[bond-order (force field)] CdSe (P42/mnm), +2.4% shear strain between [110] and [001]: lowest zone-center optical phonon frequency (negative if imaginary) = 23.06 cm-1
[rigid-ion Morse (force field)] SrZn2O3 (Immm): lowest zone-center optical phonon frequency (negative if imaginary) = 99.03 cm-1
[MACE-MPA-0 (machine-learned potential)] Zr2Al (I4/mcm): lowest zone-center optical phonon frequency (negative if imaginary) = 48.20 cm-1
[r²SCAN] AgPt2Cu (Pmmm): lowest zone-center optical phonon frequency (negative if imaginary) = 64.24 cm-1
[GGA-PBEsol] Mo6AgNi (Pm-3): lowest zone-center optical phonon frequency (negative if imaginary) = 122.0 cm-1, total EPC strength λ = 0.875, conduction-electron mean free path at 300 K = 2.389 nm
[r²SCAN+D3(BJ)] ordered Zr0.5Ti0.5S3 (Pm), +1.8% shear strain between [010] and [001]: lowest zone-center optical phonon frequency (negative if imaginary) = 67.60 cm-1
[GGA-PBEsol] B2PAs (Pmc2_1), +2.4% biaxial strain in the (001) plane, other dimensions held: lowest zone-center optical phonon frequency (negative if imaginary) = 137.3 cm-1
[r²SCAN+D3(BJ)] RaAl2Br6 (R3): lowest zone-center optical phonon frequency (negative if imaginary) = 17.63 cm-1